When the (001) face of orthorhombic cobalt monoboride (CoB) (space group #62) (thickness t = 5.8 Å) is calculated with LDA, the γ_surf is 3.79 J/m2.
We ran PBEsol on the (11-20) face of Ti2InC MAX phase (thickness t = 4.7 Å) and found that its γ_surf is 2.39 J/m2.